DFT results

formula & space group & case & functional & remark & result \\
\hline
reaction Al(CH3)3* → Al(CH3)2* + CH3* on Al-terminated γ-TiAl(110) precovered with 6.6 I per nm² & - & surface cell area 1.37 nm² & harmonic transition-state theory on r2SCAN+rVV10//rev-vdW-DF2 & the same calculation in rev-vdW-DF2 missed its lab check on clean surfaces' barriers; the surface itself rearranges; the saddle has no imaginary mode on a rigid slab; the layer rearranges into a higher form than its reference, and a lower one may exist; may include a further rebuilding of the surface; getting through the layer probably has a higher barrier; the slab's lower magnetic state isn't used; may be too fast, as any rise to the separated fragments isn't counted & log10 of the forward rate coefficient in s⁻¹ at 200 °C -6.7; log10 of the forward rate coefficient in s⁻¹ at 300 °C -3.9; log10 of the forward rate coefficient in s⁻¹ at 400 °C -2.0 \\
clean (111) surface of rhodium & - & band of the Al-Cl stretch of Cl bonded to Al and Rh (one mode per cell) at the reacting site after the step AlCl3 → AlCl2* + Cl*, cell area 1.0 nm² & r2SCAN+rVV10 & the product may have lower forms & bond length averaged over the stretching bonds 2.237 Å; longitudinal Cartesian force constant between the bonded atoms 6.6 eV/Å²; contribution of the assigned motion to the band 73 % \\
a-InGaO (In:Ga = 1:1) & - & O atom (bonded to 2 In and 1 Ga at 1.83 to 2.16 Å), sample 5, generated by quenching, no defect introduced & r2SCAN & such values missed their lab check; a learned potential made the glass; the sign means little, as η is near 1 & ¹⁷O NMR quadrupolar coupling parameter C_Q 3.65 MHz; quadrupolar asymmetry 0.92 \\
the aqueous cleavage of the Ti-O bond of TiF3-OTi(OH)3 (a cluster model of TiO2) by F⁻ & - & 3 further explicit waters, etchant at 1 mol/L, a path on which the metal first binds the new group & B3LYP-D4/C-PCM & this method missed its lab check; the metal has fewer neighbors than in many solids, so may react far more easily than its film; the metal may hold too few waters; ωB97M-V's barriers on metals are below measured ones; forms with a further bridge, which can be much lower, were left out & ΔG(lower → upper point) at T = 25 °C using the barrier-determining pair from ωB97M-V 34.6 kJ mol⁻¹ \\
monoclinic zirconia & - & vanadium replacing zirconium, charge -2, spin 3/2, about C1 symmetry, nucleus: Zr with 7 O at 2.03 to 2.28 Å, 3.14 Å from the atom with the most spin & DD-PBE0 on HSE06 geometries & - & net spin within the atom's Voronoi cell 0.006 electrons \\
reaction Ti(N(CH3)2)2Cl2* → Ti(N(CH3)2)2Cl* + Cl* on Al-terminated Al3Ti(110) precovered with 8.6 Cl per nm² & - & surface cell area 1.4 nm² & harmonic transition-state theory on rev-vdW-DF2 & this method missed its lab check on clean surfaces' barriers; the surface itself rearranges; the layer rearranges into a higher form than its reference, and a lower one may exist; may include a further rebuilding of the surface; the layer is metastable; only an estimate, as no saddle converged; may be too fast, as any rise to the separated fragments isn't counted & log10 of the forward rate coefficient in s⁻¹ at 200 °C -5.7; log10 of the forward rate coefficient in s⁻¹ at 300 °C -2.6; log10 of the forward rate coefficient in s⁻¹ at 400 °C -0.4; log10 of the probability of reaction per impinging gas molecule at 300 °C, provided the layer does not block it -15.4 \\
α-cristobalite SiO2(101) with 4.9 single silanols per nm² & - & surface O atom (bonded to Si, and to Si of the adsorbate; 0.1 Å above the adsorbate-free surface's top heavy atom) beside the adsorbed product of the step O-SiMe2(NMe2)* + O3 → O-SiMe(NMe2)(OOOMe)* (earlier: SiMe2(NMe2)2 binds at O-H and loses NMe2 as HNMe2), coverage 0.61 per nm² & HSE06 ΔSCF on r2SCAN+rVV10 geometries & its lab check passed, but had no case like this; the product may have lower forms & binding energy Eb of the oxygen 1s level with respect to the vacuum level of the surface without adsorbates (calibrated to one measured line) 537.74 eV; O 1s core-level shift with respect to the substrate line -0.21 eV \\
MoH2Cp2 adsorbed on Mo(110) precovered with 4.6 H per nm² & - & surface cell area 1.75 nm² & r2SCAN+rVV10//rev-vdW-DF2 & the same calculation in rev-vdW-DF2 missed its lab check on clean surfaces; an adsorbate's ring lies on the surface, and has nearly left its metal; an adsorbed state may be short-lived; it may split as it lands & ΔE_ads relative to the clean surface (positive = weaker adsorption) 0.13 eV \\
a-InGaO (In:Ga = 1:5) & - & In atom (bonded to 6 O; 2.78 Å from the defect) at interstitial H (charge +1; as a hydroxyl; nearest metals Ga at 2.4 Å, Ga at 2.6 Å, Ga at 2.7 Å, In at 2.8 Å and In at 2.9 Å) & r2SCAN & not checked against measurements; a learned potential made the glass; without the cell's charged background, about 0.2 eV higher per unit of positive charge; with the core hole its sign may differ & initial-state In 1s core-level shift (CLS) from the mean In binding energy in the defect-free film -0.11 eV; initial-state In 1s core-level binding energy shift relative to the same atom in the defect-free structure 0.18 eV \\
reaction Cu(iPr-amd)* → Cu* + iPr-amd* on Al/Cu-terminated θ-CuAl2(101) & - & iPr-amd: N,N'-diisopropylacetamidinate & rev-vdW-DF2 & the saddle has no imaginary mode on a rigid slab & breaking Cu-N bond distance at the TS 2.70 Å; net Bader charge of the adsorbate at the transition state -1.95 e; E_ZPE(TS) − E_ZPE(IS) -0.03 eV \\
Si2H6* → SiH3SiH2* + H* elementary reaction on Si-terminated PtSi ((011) facet, axes b < a < c) with an Si precoverage of 15.8 per nm² & - & surface cell area 1.58 nm² & harmonic transition-state theory on RPBE//rev-vdW-DF2 & the surface itself rearranges; the layer rearranges into a lower form than its reference; an adsorbed state may be short-lived; the search may have missed a lower arrangement of the layer & log10 of the backward rate constant in site⁻¹ s⁻¹ at 300 °C and unit coverages -2.9 \\
4H-silicon carbide & - & defect pair of phosphorus replacing silicon and boron replacing carbon, 4H polytype, charge 0, C3v symmetry, atom: the defect's B, with 1 P and 3 Si as neighbours & r2SCAN & - & largest principal self-force constant with all other atoms frozen 27.2 eV/Å²; on-site force constant along the intermediate principal axis (all other atoms fixed) 25.4 eV/Å²; lowest eigenvalue of the single-atom Hessian (all other atoms frozen) 25.3 eV/Å² \\
h-boron nitride & - & defect pair of oxygen replacing nitrogen and aluminum replacing boron, at the measured lattice, charge 0, spin 1/2, about Cs symmetry, nucleus: Al with 3 N at 1.78 to 2.26 Å and 1 O at 1.88 Å, part of the defect, 2.34 Å from the atom with the most spin & PBEsol on HSE06 geometries & the isotropic part lacks core polarization & isotropic component of the aluminum-27 hyperfine interaction 491 MHz; ²⁷Al dipolar hyperfine coupling b (A∥ = a_iso + 2b) 28.6 MHz \\
wurtzite AlN & P63mc & S on N's site, charge 0, spin 1/2, about Cs symmetry, nucleus: Al with 4 N at 1.86 to 1.90 Å, 4.99 Å from the atom with the most spin, mean of 2 alike & DD-PBE0 on HSE06 geometries & - & net spin within the atom's Voronoi cell 0.011 electrons \\
interstitial O near the a-HfO2/a-InGaZn4O7 interface & - & in amorphous HfO2, 2.4 Å away from interface 1, relaxed coordination 3 × Hf + 1 × O in charge state +2 and 4 × Hf in charge state -2 & HSE06 & one site in one model; a metastable level; the glass itself may hold the carrier; the defect moves or rebonds away from this site; its depth differs with its charge; this method missed its lab check; includes rebonding & ε_vert(+1→0) − E_VBM(a-InGaZn4O7) 3.24 eV; E(q = 0, geometry of q = +1) − E(q = 0, relaxed geometry) 2.76 eV; ΔQ (+1/0) 27.7 amu^½ Å \\
H diffusion along the Σ7 (0001) twist grain boundary in hcp Ru & - & - & PBEsol & the same calculation in r2SCAN missed its lab check & migration activation energy Em of the H interstitial along [3-1-20] 0.69 eV; migration activation energy Em of the H interstitial along [-15-40] 0.69 eV \\
a-Sc2O3 & - & one Ar atom, static geometry at the minimum-energy site of one simulation cell, centre 2.08 Å from the closest atom of the guest-free glass, closest contact Ar···O = 2.66 Å & r2SCAN+rVV10 & a learned potential made the glass; bonds of the glass change & highest harmonic normal-mode frequency of the gas species with the glass network fixed 210 cm^-1; rigid-host harmonic frequency ω of guest mode 2 (in descending order of frequency) 180 cm^-1; harmonic wavenumber ν̃ of the 3rd highest guest mode in a rigid glass matrix 150 cm^-1 \\
tetragonal ordered In0.5Al0.5P & P-4m2 & cerium replacing indium, optimal growth conditions for doping, Ce at -3.47 eV and In at -0.66 eV on a chemical-potential scale where the pure elements are 0 & r2SCAN with HSE06 band edges & not checked against measurements & E_form at the VBM (q = +1) 1.95 eV; E_form at the VBM (q = 0) 2.31 eV; E_form at the VBM (q = -2) 7.70 eV; formation energy for EF in the middle of the band gap 2.31 eV \\
interstitial H in the Si2N2O/Si(001) interface region & - & 0.1 Å deep in the amorphous Si2N2O measured from interface #2, number of bonds: 1 to N for charge +1 e, 1 to Si for charge -1 e & HSE06 & one site in one model; its depth differs with its charge; this method missed its lab check; includes rebonding & ΔQ (+1/-1) 6.8 amu^½ Å \\
cubic platinum dialuminide & Fm-3m & one S atom captured by the Pt monovacancy, S coordinated by 8 Al, vacancy formation energy included, S from H2S releasing H2, removed Pt referenced to elemental Pt & RPBE on rescaled r2SCAN geometries & not checked against measurements & solution energy E_sol excluding zero-point energy 1.67 eV; ΔE_sol (with r2SCAN ZPE correction) 1.56 eV \\
the reaction HfCpCl3* + H* → HfCl3* + CpH* on Hf/N-terminated HfN(100) & - & - & rev-vdW-DF2 & the saddle is only one stage's, and another may be higher; DFT didn't follow the whole path & breaking Hf-C bond distance at the TS 2.25 Å; d(C–H) at the transition state for the incipient bond 1.73 Å; magnitude of the imaginary vibrational wavenumber at the saddle point, slab kept rigid 894 cm^-1; net Bader charge of the adsorbate at the transition state -1.26 e; E_ZPE(TS) − E_ZPE(IS) -0.09 eV \\
formation of SiF(OH)2(OCH3) and H2O from SiF(OH)2(CH3) and H2O2 in aqueous solution & - & 1 M undissociated species in pure water, implicit solvent only & ωB97M-V/C-PCM//B3LYP-D4 & checked against only a few measurements & Gibbs free energy change for the reaction at 25 °C -322.8 kJ mol⁻¹ \\
amorphous Ga-Zn oxide (Ga:Zn = 1:1) & - & Zn atom (bonded to 5 O; to 4 O without the defect; 2.74 Å from the defect) at an O vacancy (charge +2; the missing O was bonded to 4 Zn; nearest metals Zn at 2.3 Å, Zn at 2.5 Å, Zn at 2.7 Å, Zn at 2.7 Å and Ga at 3.3 Å) & HSE06 on r2SCAN geometries & such values missed their lab check; a learned potential made the glass & ⁶⁷Zn C_Q -30.8 MHz \\
amorphous oxide with a metal composition of In:Ga:Zn = 1:2:1 & - & O atom (neighbours Ga at 1.75 Å (which has 3 O), Zn at 1.98 Å (4 O), In at 2.25 Å (6 O); 3.41 Å from the defect) at an O vacancy (charge +2; the missing O was bonded to 2 In and 1 Ga; nearest metals Ga at 2.4 Å, In at 2.4 Å, In at 2.4 Å, Zn at 3.0 Å and In at 3.6 Å), smeared by 1 eV, energy axis anchored to the peak position measured for ZnO & r2SCAN with half a core hole & such values missed their lab check; a learned potential made the glass & O K-edge absorption onset at a cross section of 0.25 Mb 530.58 eV; intensity-weighted mean energy of the O K-edge absorption (528–548 eV) 538.40 eV; O K-edge XANES peak energy (peak 1 of 4) 534.7 eV; O K-edge XAS peak position (peak 2 of 4) 537.8 eV; O K-edge absorption peak energy (3rd of 4 peaks) 539.7 eV; oxygen K-edge absorption peak energy (4th of 4 peaks) 543.4 eV \\